Computed values

According to DFT (PBEsol), Co₃LuScTi [C2/m, No. 12] has a V/N of 15 A^3/atom.